DFT results

crystal; symmetry; system; method; remark; result
reaction of HCl with Sn(OH)3–OSn(OH)3 (model compound for SnO2) that cleaves the Sn–O linkage in aqueous solution; -; 3 further explicit waters, etchant at 1 mol/L, its parts already together, a path on which the metal first binds the new group; ωB97M-V/SMD//B3LYP-D4; "this method missed its lab check; the metal has fewer neighbors than in many solids, so may react far more easily than its film; the metal may hold too few waters; ωB97M-V's barriers on metals are below measured ones; forms with a further bridge, which can be much lower, were left out"; "Gibbs free energy barrier at 25 °C (largest rise from the reactants or any preceding minimum) 46.4 kJ/mol; common logarithm of the transition-state theory (TST) rate per bond per second with 1 molar pre-associated etchant at 25 °C 4.7"
diamond cubic Si; Fd-3m; C on Si's site next to Zn on Si's site, charge 0, C3v symmetry, local vibrational mode: the 2nd highest of 2; DFT (r2SCAN); "another spin is lower in r2SCAN; less sure, as it changed much in a smaller cell"; "fraction of the mode's kinetic energy localized on the defect's C atom 0.74; fraction of the mode's kinetic energy on a Si atom 1.95 Å from the defect's C atom (larger fraction of 2 such atoms) 0.05; mode KE fraction on one Si at 1.95 Å from defect C (lower of 2 values) 0.04; mode KE fraction on one Si (1.96 Å from defect C) 0.04; angular deviation from ⟨111⟩ of the motion of the carbon atom in the defect 2 °"
gaseous tetrakis(trifluorophosphine)platinum (Pt(PF3)4); -; Pt atom (bonded to 4 P), isolated molecule; PBEsol ΔSCF on r2SCAN+rVV10 geometries; "its lab check passed, but lacked some of these elements; less sure for a transition metal in a compound"; core-level Pt 4f7/2 binding-energy shift (relative to Pt bonded to 8 C in gaseous Pt(MeCp)Me3) 1.56 eV
aqueous [Ce(NH3)(OH)(H2O)7]³⁺; -; capped square antiprismatic, singlet; ωB97M-V/SMD//B3LYP-D4 with no outer waters; -; "WBI of the Ce–N bond to ammonia 0.47; WBO(Ce–OH) 1.37; smallest WBI between Ce and a coordinated water molecule 0.33; max. WBI(Ce–OH2) 0.38"
P at the Σ5 (210)[001] symmetric tilt grain boundary in bcc Mo; -; one solute atom per 0.89 nm²; DFT (r2SCAN); this method missed its lab check; E_seg,min (from a bulk Mo substitutional site, negative if bound) -2.47 eV
AlH(CH3)2F_ads → Al(CH3)2F_ads + H_ads on aluminum-terminated Al3Ta(110); -; -; harmonic transition-state theory on rev-vdW-DF2; "this method missed its lab check on barriers; an earlier saddle may be higher; no saddle was found on the path"; "log10 of the forward rate coefficient in s⁻¹ at 200 °C 9.6; log10 of the forward rate coefficient in s⁻¹ at 300 °C 10.0; log10 of the forward rate coefficient in s⁻¹ at 400 °C 10.4"
aluminum adatom on the aluminum-terminated (11-1) face of CuAl (C2/m); -; top atoms shifted to the lowest form found in the cut's own cell, cell with β = 125°; RPBE + transition-state theory with r2SCAN vibrations; "the same calculation in r2SCAN missed its lab check on pure metals' adatoms; another, rearranged cut of this plane is lower; this form of the face wouldn't be stable in equilibrium"; base-10 logarithm of the defect diffusion coefficient (cm²/s) parallel to [1-10] at 300 °C -7.8
a-SiO2; -; reaction Si-O + H2S → Si-SH + H-O of one molecule with one Si-O bond, at one 1.62 Å bond picked as typical, with the attacked Si bonded to 4 O, and the leaving O to 2 Si at an angle of 142° to the bond; r2SCAN+rVV10; a learned potential made the glass; "theoretical zone-centre energy gap of the cell prior to the molecule's arrival 6.27 eV; theoretical supercell band gap at Γ with the unreacted molecule nearby 4.44 eV; theoretical transition-state band gap at Γ 4.80 eV; theoretical supercell band gap at Γ in the product state 4.48 eV"
vacuum-separated ZrO2 (110) slab containing 8 cation planes and constructed from the non-centrosymmetric orthorhombic structure (space group Pca2_1); -; polar axis c, with 1 × (O replaced by NH) on each face per 37 Å² cell; one-shot HSE06 on r2SCAN+rVV10 orbitals and geometries; "not checked against measurements; sensitive to the arrangement of H; the k-mesh can miss a band edge"; electron affinity from the bulk CBM, averaged over both surfaces 1.16 eV
zinc-blende AlP; F-43m, cubic; W-on-Al substitution, charge +1, 2 unpaired electrons, no free-carrier scattering, 1e20 defects/cm³; HSE06 (partly with r2SCAN force constants) + T-matrix and Boltzmann transport; "the same calculation in r2SCAN missed its lab check on dopants that give free carriers; the defect's scattering is probably a little low; leaves out scattering by the defect's spin or reorientation"; "LTC at 300 K with a 20 nm boundary MFP 10.3 W m-1 K-1; LTC at 300 K with a 100 nm boundary MFP 18.9 W m-1 K-1; LTC at 300 K with a 1000 nm boundary MFP 26.8 W m-1 K-1"
aqueous [Ru(NH3)3(H2O)3]³⁺ ion; -; octahedral, doublet; ωB97M-V/SMD//B3LYP-D4 with 12 explicit outer waters; -; intrinsic atomic orbital charge summed over the explicit outer waters 0.70 e
polar orthorhombic (Pca21) HfO2 with Al on 3.12% of the cation sites and V on 3.12% of the cation sites; -; stress-free, one quasi-random Hf30AlVO64 cell; r2SCAN+rVV10; -; "mean Bader charge on Al atoms 2.60 e; mean Bader charge on Hf atoms 2.73 e; mean Bader charge on V atoms 2.36 e; mean Bader charge on O atoms -1.36 e"